We ran DFT-r2SCAN on MoNi3 [Pmmn] (T/K = 600) and found that its size of cubic forces relative to harmonic forces in per cent for classical thermal motion is 20, its percentage contribution of four-phonon processes to the scattering of heat-carrying phonons is 18 and its percentage contribution of tunneling to thermal conductivity is 5. When cadmium selenate [Pmn21] is calculated with DFT-r2SCAN, the average on-site force constant of Cd is 121 N/m, the average on-site force constant of Se is 926 N/m and the average on-site force constant of O is 261 N/m. We ran r2SCAN+rVV10 on Sr4P2Se [Fd-3m] and found that its rms vibrational amplitude of strontium along a single axis at T = 298 K is 0.126 Å, its rms vibrational amplitude of phosphorus along a single axis at T = 298 K is 0.127 Å and its rms vibrational amplitude of selenium along a single axis at T = 298 K is 0.136 Å. We ran DFT-r2SCAN on Bi3TaO7 [C2221] and found that its powder SHG coefficient is 0.84 pm/V, its max. d_SHG (all polarizations parallel) is 1.15 pm/V and its Miller's rule coefficient Δ is 0.007 pm/V. We ran r2SCAN+U on CuCo2(AsO4)2 [P-1] and found that its specific isochoric heat capacity c_v at T = 298 K is 0.519 J g⁻¹ K⁻¹. When LaCu3Rh4O12 [Im-3] is calculated with DFT-r2SCAN (remark: without LO-TO splitting), the highest-frequency Γ mode without LO–TO splitting is 664 cm⁻¹. When SrAs [P-6m2] is calculated with r2SCAN+rVV10 (remark: without LO-TO splitting), the highest-frequency Γ mode without LO–TO splitting is 178 cm⁻¹. We ran DFT-r2SCAN on barium yttrium oxide [Pnma] (remark: without LO-TO splitting) and found that its highest-frequency Γ mode without LO–TO splitting is 574 cm⁻¹.